MgLuScB6 (P-6m2)
functional: r2SCAN
density of states within about 0.4 eV of the Fermi level: 0.217 states/eV per atom
shear modulus (Hill average): 175.3 GPa
Young's modulus (Hill average): 395.1 GPa
energy of mixing from MgSc2B6 and MgLu2B6 in the P6/mmm structure: 3.409 meV/atom
Poisson's ratio (Hill average): 0.127
longitudinal speed of sound in a polycrystal: 8.600 km/s

TaNb3VN5 (Amm2, No. 38), neutral Ta vacancy (Vac(Ta)), 50-atom supercell
functional: WC
density of states within about 0.4 eV of the Fermi level: 0.237 states/eV per atom
spin polarisation near the Fermi level: 1.93 %
net spin moment of the cell: 0.678 μB
largest spin moment on one atom: 0.315 μB

Mo2VReTe8 (Imm2, No. 44), neutral Te vacancy (Vac(Te)) (site 2 of 4), 24-atom supercell
functional: r2SCAN
remark: doubtful: the moment doesn't fit the electron count, so bands are partly filled on this k-mesh
net spin moment of the cell: 1.374 μB
largest spin moment on one atom: 1.011 μB

Ca2AuZn4Si3 (P-4m2), neutral Au interstitial, 30-atom cell
functional: r²SCAN+SOC
density of states within about 0.4 eV of the Fermi level: 0.212 states/eV per atom

Au2Cu (P-62m, No. 189), neutral N interstitial defect (N(i)), 27-atom supercell, Au-rich conditions
functional: PBEsol
formation energy: 2.8 eV

Te3Se8IO3 (P1, No. 1), intermediate defect pair
functional: LDA
calculated widest gap near the Fermi level: 0.853 eV
calculated gap between filled and empty levels: 0.853 eV

IrPTe (P213, No. 198)
functional: PBEsol
electron effective mass: 0.57 m_e

KMgSbBr6 (P312, No. 149)
functional: HSE06
volume: 36 Å³/atom

Nb2VGe6 (C222, No. 21)
functional: r2SCAN
density of states within about 0.4 eV of the Fermi level: 0.387 states/eV per atom

Ag4CuIn (P3m1), neutral In vacancy, 24-atom cell, from the pure elements
functional: optB88-vdW
remark: doubtful: it includes the strain energy of another functional's geometry
formation energy: -0.8 eV

ZrSnS2Se2 (C2/m, No. 12), nanosheet, thickness of 3 layers
functional: HSE06+D3
calculated band gap: 0.6 eV

Cd3HgTe4 (Pmm2), neutral Te vacancy (next to 3 Cd and 1 Hg), 32-atom cell
functional: HSE06
calculated widest gap near the Fermi level: 1.488 eV
calculated gap between filled and empty levels: 1.488 eV
experiment: Cd0.75Hg0.25Te (alloy, F-43m): optical gap 1.15 eV (film, electrodeposited as x = 0.72, annealed at 300 C with Hg loss, optical absorption)